The (110) facet of cubic ScZr₃N (scandium zirconium nitride) in Pm3̄m, #221 (outermost layer ScZrN, subsurface 2 Zr) was studied in DFT (r2SCAN), where its electron work function equals 2.90 eV.

Within DFT (r2SCAN), the (111) surface of CmPt2 in Fd-3m (ending in half a plane of Pt over Cm) is found to have an electron work function of 3.45 eV.